First-principles data

| Formula | Case | Theory | Remark | Initial-state part of the C 1s shift (relative to C bonded to 3 H and N in gaseous Ti(NMe2)4, after adding the adsorbate-free surface's work function) [eV] |
|---|---|---|---|---|
| bare Ru(0001) | C atom (in C6H18N3Ti; bonded to 3 H and N; C-N 1.44 Å) of the adsorbed product of the step Ti(NMe2)4 → Ti(NMe2)3* + NMe2*, coverage 0.99 per nm² | r²SCAN ΔSCF on r²SCAN+rVV10 geometries | not checked against measurements; the product may have lower forms | 1.50 |